{"formula": "CdSnAs2 (11-20) surface", "sg": "R-3m", "case": "8.0 Å thick layer", "xc": "r²SCAN", "γ_surf [J/m2]": 0.52}